sodium lithium thallium bromide (NaLi2Tl3Br6) (#12)
functional: r²SCAN+rVV10
distance to the next valence band: 0.44 eV

BaV2O2F8 (#2)
functional: GW (G0W0 from r²SCAN)
computed least direct gap: 6.67 eV
quasiparticle weight at valence top: 0.76
quasiparticle weight at conduction bottom: 0.76
computed band gap with spin-orbit coupling: 6.66 eV
computed least direct gap with spin-orbit coupling: 6.66 eV

NbPd14Ag intermetallic (#123)
functional: DFT (r2SCAN)
unscreened plasma energy of free electrons: 4.08 eV
least unscreened plasma energy over polarisations: 3.55 eV
lowest plasmon: 8.11 eV
plasmonic quality −ε1/ε2 at 633 nm: 0.53
sunlight absorbed by an opaque piece: 29 %
daylight through a 10 nm film: 18 %

La12AgIn3 intermetallic (#123)
functional: DFT (r2SCAN)
magnetisation: 0.008 T
spin polarisation at Fermi level: 4 %

AgPd3F9 (C2/c)
functional: DFT (r2SCAN)
states at the Fermi level: 0.16 per eV per atom

CuGa2 intermetallic (#225)
functional: DFT (r2SCAN)
shear modulus: 36.3 GPa
Young's modulus: 96.3 GPa
Poisson ratio: 0.33
density: 7.09 g/cm³
hydrostatic bulk modulus: 92.2 GPa
universal anisotropy index: 0.65

Tl2PrBiS4 (P2/m)
functional: r²SCAN+rVV10
hole mass (at 6° from the normal to the ab plane): 0.30 m_e
hole mass (along b): 0.51 m_e
hole mass (at 6° from a): 0.54 m_e

Li(H2SeO3)(HSeO3) (Pc)
functional: r²SCAN shifted to the HSE06 gap
onset of direct absorption at 1 per μm: 6.01 eV
computed onset above band gap: 0.15 eV
onset of direct absorption at 10 per μm: 6.27 eV
direct absorption at 589 nm: 0.00 per μm
efficiency of an ideal solar cell 0.5 μm thick by direct absorption: 0.0 %

sodium uranium plutonium selenide (Na2UPuSe4) (#10)
functional: r²SCAN+rVV10
nearest neighbours (U–Se): 2.92 Å
nearest neighbours (Pu–Se): 2.94 Å
nearest neighbours (Na–Se): 3.01 Å

thallium barium vanadium oxide (TlBaVO4) (#62)
functional: r²SCAN shifted to the HSE06 gap
refractive index at 589 nm (along a): 2.13
refractive index at 589 nm (along b): 2.14
refractive index at 589 nm (along c): 2.11

YSc2Ni2 (P4/mbm)
functional: DFT (r2SCAN)
colour CIELAB (L*): 79
colour CIELAB (a*): 3
colour CIELAB (b*): 0.00
colour CIELAB (C*): 3

rubidium manganese tungsten oxide (RbMnW2O8) (#12)
functional: hybrid DFT (HSE06)
computed least direct gap: 3.47 eV
computed band gap with spin-orbit coupling: 3.46 eV

cesium thallium magnesium bromide (CsTlMgBr6) (#149)
functional: r²SCAN+rVV10
mean Bader basin volume (Cs): 39.6 Å³
mean Bader basin volume (Tl): 19.4 Å³
mean Bader basin volume (Mg): 5.9 Å³
mean Bader basin volume (Br): 39.8 Å³

Ca2Zn4Ga3Sn (P-4m2)
functional: DFT (r2SCAN)
shear modulus: 30.4 GPa
Young's modulus: 78.4 GPa
Poisson ratio: 0.29
density: 5.61 g/cm³
hydrostatic bulk modulus: 62.1 GPa
universal anisotropy index: 0.11

Y5CuAu4 intermetallic (#123)
functional: DFT (r2SCAN)
bulk modulus: 90 GPa

LaGeO3Cl (#12)
functional: DFT (r2SCAN)
energy of formation: -2.60 eV/atom

Ba3Ir2Sn4 intermetallic (#12)
functional: DFT (r2SCAN)
shear modulus: 19.9 GPa
Young's modulus: 52.0 GPa
Poisson ratio: 0.31
density: 7.77 g/cm³
hydrostatic bulk modulus: 41.1 GPa
universal anisotropy index: 1.7

lanthanum ruthenium germanide (LaRu2Ge2) (#139)
functional: DFT (r2SCAN)
colour CIELAB (L*): 73
colour CIELAB (a*): 4
colour CIELAB (b*): 4
colour CIELAB (C*): 6

C12H14CoN4O5Se2 (P-1)
functional: r²SCAN+rVV10
electron density of states mass: 7.3 m_e
effective density of conduction states at 300 K: 5e+20 per cm³
distance to the next conduction band of its spin: 0.00 eV
hole density of states mass: 14 m_e
effective density of valence states at 300 K: 1.3e+21 per cm³
distance to the next valence band of its spin: 0.01 eV

scandium platinum silicide (Sc2Pt2Si3) (#63)
functional: DFT (r2SCAN)
states at Fermi level with spin-orbit coupling: 0.37 per eV per atom
cohesive energy with spin-orbit coupling: 5.61 eV/atom

NbV2Mo3 (P4/mmm)
functional: DFT (r2SCAN)
states at the Fermi level per eV per atom of its element (Nb 4d): 0.41
states at the Fermi level per eV per atom of its element (V 3d): 0.60
states at the Fermi level per eV per atom of its element (Mo 4d): 0.50

C14H14N2O (P-1)
functional: r²SCAN+rVV10
volume: 8.8 Å³/atom

YCu4Au intermetallic (#216)
functional: DFT (r2SCAN)
states at the Fermi level per eV per atom of its element (Y 4d): 1.00
states at the Fermi level per eV per atom of its element (Cu 3d): 0.19
states at the Fermi level per eV per atom of its element (Au 5d): 0.039

platinum copper arsenide (Pt3CuAs8) (#148)
functional: DFT (r2SCAN)
nearest neighbours (As–As): 2.41 Å
nearest neighbours (Cu–As): 2.49 Å
nearest neighbours (Pt–As): 2.50 Å

manganese chromium sulfide (MnCrS4) (#12)
functional: r²SCAN+rVV10
states at the Fermi level per eV per atom of its element (Mn 3d): 0.067
states at the Fermi level per eV per atom of its element (Cr 3d): 0.55
states at the Fermi level per eV per atom of its element (S 3p): 0.37

Ni5Ga2Sn (I4/mmm), 119Sn Mössbauer spectrum
functional: DFT (r2SCAN)
isomer shift against CaSnO3 or SnO2 (Sn): 1.36 mm/s
quadrupole splitting (Sn): -0.17 mm/s
field gradient Vzz (Sn): 2.11 ×10²¹ V/m²
field gradient's asymmetry (Sn): 0.00

LaRh2Ga5 intermetallic (#71)
functional: DFT (r2SCAN)
mean Bader charge (La): 1.56 e
mean Bader charge (Rh): -1.12 e
mean Bader charge (Ga): 0.14 e

LiZrNiGa intermetallic (#216)
functional: DFT (r2SCAN)
shear modulus: 81.7 GPa
Young's modulus: 201 GPa
Poisson ratio: 0.23
density: 6.71 g/cm³
hydrostatic bulk modulus: 124 GPa
universal anisotropy index: 0.26

Fr2B12H12 (#202)
functional: r²SCAN shifted to the HSE06 gap
onset of direct absorption at 10 per μm: 7.32 eV
direct absorption at 589 nm: 0.00 per μm
efficiency of an ideal solar cell 0.5 μm thick by direct absorption: 0.0 %

potassium thallium bromide (KTlBr4) (#52)
functional: r²SCAN+rVV10
band centre from the valence band top (filled shells, Br 4p): -1.03 eV

C12H4F4I2N2 (#2)
functional: r²SCAN+rVV10 shifted to the HSE06 gap
onset of direct absorption at 1 per μm: 3.30 eV
computed onset above band gap: 0.09 eV
onset of direct absorption at 10 per μm: 4.59 eV
direct absorption at 589 nm: 0.00 per μm
efficiency of an ideal solar cell 0.5 μm thick by direct absorption: 2.0 %

La2MgGa2 (P4/mbm)
functional: DFT (r2SCAN)
electrons per atom (filled shells, Ga 4p): 2.4
band centre from the Fermi level (filled shells, Ga 4p): -1.38 eV